Simulation summary

1. IGZO (space group P2/m), Al-for-Ga substitution next to a Zn-site vacancy, Ga and Zn ordered in rows, charge -1, spin 1/2, about C1 symmetry, nucleus: Ga with 5 O at 1.87 to 2.15 Å, 1.9 Å from the atom with the most spin: r2SCAN on HSE06 geometries (remark: this charge is never the stable one; the isotropic part lacks core polarization; in a test radical the isotropic part was over 25% off the all-electron value) ⁶⁹Ga isotropic hyperfine coupling -96.8 MHz, axial hyperfine coupling constant b of ⁶⁹Ga (with A∥ = a + 2b) -1.21 MHz
2. wurtzite gallium nitride (space group P6$_{3}$mc), N-on-Ga antisite defect, charge +3, spin 1/2, about Cs symmetry, nucleus: Ga with 4 N at 1.94 to 1.96 Å, 4.73 Å from the atom with the most spin, mean of 2 alike: r2SCAN on HSE06 geometries (remark: the isotropic part lacks core polarization; in a test radical the isotropic part was over 25% off the all-electron value) ⁶⁹Ga isotropic hyperfine coupling 0.94 MHz, axial hyperfine coupling constant b of ⁶⁹Ga (with A∥ = a + 2b) 2.56 MHz